Calculated properties

Co in #229 | rSCAN (remark: doubtful: it includes the strain energy of another functional's geometry) | energy relative to the Pm-3n structure -80.21 meV/atom
body-centered cubic Ta | EAM (force field) | energy relative to the Pm-3n structure -35.17 meV/atom